Calculated properties

compound, space group, method, remark, magnetic moment per atom [μB per atom]
Al4CrH5O10, P2_1/m, r2SCAN+rVV10, -, 0.00
Be2Fe2LuMn, Cmmm, r2SCAN, -, 1.15
CoCr2P3, P6_3/mmc, r2SCAN, -, 0.00
PrRhC2, Amm2, r2SCAN, 4f moments left out, 0.00
Rb2PdP2, Cmcm, r2SCAN+rVV10, -, 0.00
Ba3Cu11Mg4, P-3m1, r2SCAN, -, 0.04
Ba2PdGe3, P6/mmm, r2SCAN, -, 0.00
beta-CCuNS, P6_3mc, r2SCAN+rVV10, -, 0.00